1. NbMo3Se8 in P-6m2, arsenic substitutional on selenium (site 2 of 4), 1 out of 24: rev-vdW-DF2 substitution energy 1.43 eV
2. Ni2Cu4Al9 in P-3m1: LDA density of states within about 0.4 eV of the Fermi level 0.231 states/eV per atom
3. CaRh2GaGe(100) surface in P4/nmm, 6.2 Å thick film: vdW-DF density of states within about 0.2 eV of the Fermi level 0.443 states/eV per atom
4. CuPtF6 in R-3: PBEsol net moment 0.12 μB/atom
5. HfTi5C3 in C2/m, neutral missing carbon atom (site 4 of 4), cell size N_atoms = 36: PBEsol density of states within about 0.4 eV of the Fermi level 0.745 states/eV per atom
6. RhCu5 in R32, (10-10) surface, 3.8 Å film: HSE12 theoretical band gap 0.00 eV
7. ZnInAsTe(11-20) surface in R3m, 4.3 Å thick film: r2SCAN ionization energy 5.44 eV
8. Tl2TeCl4Br2 in I4/m: GLLB-SC hole mass (harmonic mean over directions) 1.859 m_e
9. Au6Cu3Ga2(100) surface in P-1, 13.7 Å thick film: PBEsol (remark: doubtful: the cells may differ in a second way, such as a distortion that only some of them made, so their differences needn't come from the stated change) surface energy 1.13 J/m2
10. BaIr8P4(110) surface in I4/m, 14.6 Å thick film: r²SCAN+SOC work function 5.18 eV
11. Ca2MgCu4Si3 in C222: r2SCAN lattice constant a 5.804 Å, lattice constant b 5.815 Å, lattice constant c 9.968 Å
12. Pb5Se2Te3 in Immm, S substituting for Se, 1 in 6: HSE06 theoretical widest gap near the Fermi level 0.904 eV, theoretical gap between filled and empty levels 0.904 eV
13. PtSnMoS6 in P312, 2D form, 3-layer slab: HSE12s theoretical band gap 0.24 eV
14. MgLaPd2Al(100) surface in P4/nmm, 10.7 Å thick film: HISS density of states within about 0.2 eV of the Fermi level 0.462 states/eV per atom
15. Zr15TaHg16 in I4/mmm: rMS-RPBEl density of states within about 0.4 eV of the Fermi level 0.892 states/eV per atom
16. TaW3S2Se6 in P-6m2, neutral sulfur-on-selenium antisite (site 2 of 3), 48-atom cell, chemical potentials of the pure elements: rVV10 defect formation energy -0.62 eV